When Th₂NSbO in I4̄m2, tetragonal is calculated with r2SCAN meta-GGA (remark: doubtful: it includes the strain energy of another functional's geometry), the E_form is -2.49 eV per atom.
When the (112̄0) surface plane of Nb₄AlSiC₂ in P6̄m2, hexagonal (6.3 Å film) is calculated with HSE06 hybrid DFT, the mean density of states in a window of roughly ±0.2 eV centred on E_F is 0.365 states/eV per atom.
We ran HSEsol on the (010) surface plane of ScAgTe₂O₈ in Cmmm, orthorhombic (10.7 Å film) and found that its ionization energy is 6.72 eV.
We ran DFT-LDA on an indium-on-tin substitution in SnH₂F₂ in P2₁, monoclinic (1 in 6) (remark: doubtful: it includes the strain energy of another functional's geometry) and found that its substitution energy E_sub is 0.97 eV.
We ran optPBE-vdW on the (11-20) surface of V4AuAsN2 in P-6m2 (7.5 Å film) and found that its mean density of states in a window of roughly ±0.2 eV centred on E_F is 0.773 states/eV per atom.
We ran HSE06 hybrid DFT on a neutral In vacancy (site 2 of 5) in In5Ga2P4As3 in Cm (42-atom cell, from the pure elements) (remark: doubtful: it includes the strain energy of another functional's geometry) and found that its ΔE_f is 4.63 eV.
When a (11-20) film of Hf3TiP4 (about 7 Å thick, with As for the outermost P) is calculated with DFT (PBEsol), the avg. NN distance r_NN is 2.458 angstrom, the thickness d from the bottommost to the topmost atom is 6.258 angstrom and the nearest-neighbor distance between a substituted site and the rest of the film is 2.516 angstrom.
We ran DFT (PBEsol) on the (100) surface plane of ordered Rb₀.₅Li₀.₅Br in Immm, orthorhombic (4.3 Å film) and found that its ionization energy is 6.17 eV.